Computed values

Compound  Case  Theory  Remark  Result
N dangling bond (backed by three Ga) with added F near the interface of Al2O3 on GaN(0001)  1.3 Å into the GaN from interface 2, the N face, (000-1), of GaN against Al2O3  r²SCAN  one site in one model; the site was built around H, so may be tight; a lower structure may be missing; the passivant doesn't stay bonded at the defect; the defect moves or rebonds away from this site; not checked against measurements  binding energy (positive if bound) relative to interstitial F 5.1 Å into the GaN (Fermi level at mid-gap of GaN) 1.87 eV; binding energy (positive if bound) relative to interstitial F 5.1 Å into the GaN (Fermi level at the CBM of GaN) 1.61 eV
N vacancy with added F near the interface of pseudomorphic Al0.25Ga0.75N on GaN(0001)  1.6 Å into the GaN from interface 1, the Ga face, (0001), of GaN against Al0.25Ga0.75N  r²SCAN  one site in one model; not checked against measurements  binding energy (positive if bound) relative to interstitial F 5.1 Å into the GaN (Fermi level at the VBM of GaN) 5.74 eV; binding energy (positive if bound) relative to interstitial F 5.1 Å into the GaN (Fermi level at mid-gap of GaN) 4.36 eV; binding energy (positive if bound) relative to interstitial F 5.1 Å into the GaN (Fermi level at the CBM of GaN) 2.55 eV